Computed values

gaseous TeCl(SMe)⁺, doublet, cation of: chloro(methanethiolato)tellurium | ωB97X-D3(BJ) | zero-point energy 1.109 eV | lowest harmonic wavenumber 29 cm-1 | highest harmonic wavenumber 3210 cm-1
gaseous Mo(O2CH)3⁻, quintet, anion of: tris(formato)molybdenum | ωB97X-D3(BJ) | zero-point energy 1.900 eV
gaseous PtCl(CO)2, name: dicarbonylchloroplatinum | ωB97X-D3(BJ) | zero-point energy 0.450 eV | lowest harmonic wavenumber 53 cm-1 | highest harmonic wavenumber 2214 cm-1
gaseous Co(CO)3⁻, singlet, anion of: tricarbonylcobalt | ωB97X-D3(BJ) | zero-point energy 0.643 eV | lowest harmonic wavenumber 46 cm-1 | highest harmonic wavenumber 2047 cm-1
gaseous MoF3Cl⁺, doublet, cation of: chlorotrifluoromolybdenum | ωB97X-D3(BJ) | zero-point energy 0.234 eV | lowest harmonic wavenumber 121 cm-1 | highest harmonic wavenumber 838 cm-1
gaseous IrOF4, name: tetrafluorooxoiridium | ωB97X-D3(BJ) | zero-point energy 0.342 eV | lowest harmonic wavenumber 150 cm-1 | highest harmonic wavenumber 1106 cm-1
gaseous CaO, name: calcium monoxide | ωB97X-D3(BJ) | zero-point energy 0.050 eV | harmonic wavenumber 800 cm-1
gaseous POF⁺, doublet, cation of: fluorooxophosphorus | ωB97X-D3(BJ) | zero-point energy 0.156 eV
gaseous IrCl2Br2⁺, singlet, cation of: dibromodichloroiridium | ωB97X-D3(BJ) | zero-point energy 0.118 eV | lowest harmonic wavenumber 55 cm-1 | highest harmonic wavenumber 464 cm-1
gaseous ZrCl3(OSiH3)⁻, doublet, anion of: trichloro(siloxo)zirconium | ωB97X-D3(BJ) | zero-point energy 0.869 eV
gaseous Ga(CF3)3⁺, doublet, cation of: tris(trifluoromethyl)gallium | ωB97X-D3(BJ) | zero-point energy 1.135 eV
gaseous GaH(NEtMe)⁻, singlet, anion of: (ethylmethylamido)hydridogallium | ωB97X-D3(BJ) | zero-point energy 3.110 eV
gaseous TiCl3(OMe)⁺, doublet, cation of: trichloro(methoxo)titanium | ωB97X-D3(BJ) | zero-point energy 1.262 eV
gaseous GeMeEt⁺, doublet, cation of: ethyl(methyl)germanium | ωB97X-D3(BJ) | zero-point energy 2.743 eV
gaseous Ge(hmds)⁻, triplet, anion of: (bis(trimethylsilyl)amido)germanium | ωB97X-D3(BJ) | zero-point energy 6.223 eV
gaseous CuBr2⁺, triplet, cation of: copper dibromide | ωB97X-D3(BJ) (remark: a ground state's spin is unsure) | zero-point energy 0.033 eV
gaseous Ge(OH)(OtBu)⁻, doublet, anion of: (tert-butoxo)(hydroxo)germanium | ωB97X-D3(BJ) | zero-point energy 3.752 eV
gaseous Cd(OH), name: hydroxocadmium | ωB97X-D3(BJ) | zero-point energy 0.315 eV
gaseous SiH2FBr⁻, doublet, anion of: bromofluorosilane | ωB97X-D3(BJ) | zero-point energy 0.509 eV | lowest harmonic wavenumber 165 cm-1 | highest harmonic wavenumber 2152 cm-1
gaseous SnMeCl3⁻, doublet, anion of: trichloro(methyl)tin | ωB97X-D3(BJ) | zero-point energy 1.047 eV | lowest harmonic wavenumber 19 cm-1 | highest harmonic wavenumber 3172 cm-1
gaseous Ge(NH2)2, name: diamidogermanium | ωB97X-D3(BJ) | zero-point energy 1.388 eV | lowest harmonic wavenumber 260 cm-1 | highest harmonic wavenumber 3713 cm-1
gaseous SbMe2(NHMe), name: dimethyl(methylamido)antimony | ωB97X-D3(BJ) | zero-point energy 3.463 eV
gaseous WCl5(SMe)⁺, doublet, rearranged, cation of: pentachloro(methanethiolato)tungsten | ωB97X-D3(BJ) | zero-point energy 1.293 eV
gaseous InCl(NMe3), name: chloro(trimethylamine)indium | ωB97X-D3(BJ) | zero-point energy 3.365 eV
gaseous AlCl3(NH3)⁻, doublet, anion of: amminetrichloroaluminium | ωB97X-D3(BJ) | zero-point energy 1.149 eV | lowest harmonic wavenumber 93 cm-1 | highest harmonic wavenumber 3286 cm-1
gaseous HCOOMe⁺, doublet, cation of: methyl formate | ωB97X-D3(BJ) | zero-point energy 1.654 eV | lowest harmonic wavenumber 98 cm-1 | highest harmonic wavenumber 3250 cm-1
gaseous WSCl4⁺, doublet, cation of: tetrachlorosulfidotungsten | ωB97X-D3(BJ) | zero-point energy 0.196 eV | lowest harmonic wavenumber 71 cm-1 | highest harmonic wavenumber 477 cm-1
gaseous Ni(CO)(N2)⁻, doublet, anion of: carbonyl(dinitrogen)nickel | ωB97X-D3(BJ) | zero-point energy 0.404 eV | lowest harmonic wavenumber 71 cm-1 | highest harmonic wavenumber 2008 cm-1
gaseous InCl2(OEt)⁺, doublet, cation of: dichloro(ethoxo)indium | ωB97X-D3(BJ) (remark: the ion is at best metastable) | zero-point energy 1.889 eV
gaseous GaMe2(iBu)⁺, doublet, cation of: isobutyldimethylgallium | ωB97X-D3(BJ) | zero-point energy 5.251 eV
gaseous AlMe2(CH2Ph), name: (benzyl)dimethylaluminium | ωB97X-D3(BJ) | zero-point energy 5.179 eV
gaseous Ta(OMe)2⁺, triplet, cation of: dimethoxotantalum | ωB97X-D3(BJ) (remark: a ground state's spin is unsure) | zero-point energy 2.297 eV